First-principles data

NbW2Mo (space group C2/m), C2/m order with 67% unlike pairs | DFT (PBEsol) | ρ 14.46 g cm⁻³ | average nearest-neighbor distance ⟨d_NN⟩ 2.739 Å | unit-cell edge length a 5.492 Å | length of lattice vector b 8.967 Å | c lattice constant 5.510 Å | β (conventional cell) 109.6 °
HgSnSeTe (space group #187) | r²SCAN+D3(BJ) | ρ 6.043 g cm⁻³ | average nearest-neighbor distance ⟨d_NN⟩ 2.776 Å | unit-cell edge length a 4.448 Å | c lattice constant 16.86 Å | mean Hg-site bond distance (CN = 3) 2.704 Å